Computed values

ScPtAu [I4mm], neutral gold on the scandium site (Au_Sc), 27-atom host supercell / LDA+SOC / density of states within about 0.4 eV of the Fermi energy 0.459 states/eV per atom
Y₂PtZn₅ [P2₁/m], zinc-site gold (Au_Zn) (9-fold site), 1/20 substitution / r²SCAN / density of states within about 0.4 eV of the Fermi energy 0.469 states/eV per atom
LaCo₄B [P6/mmm], lanthanum-site yttrium (Y_La) (18-fold site), 1/6 substitution / r²SCAN / density of states within about 0.4 eV of the Fermi energy 0.787 states/eV per atom / degree of spin polarisation around E_F -54.59 % / total spin moment per cell 24.74 Bohr magnetons / largest local spin magnetic moment μ_spin 1.920 Bohr magnetons
PdCd [P4/mmm], neutral Cd-on-Pd antisite, 32-atom cell / GGA-PBEsol / density of states within about 0.4 eV of the Fermi energy 0.328 states/eV per atom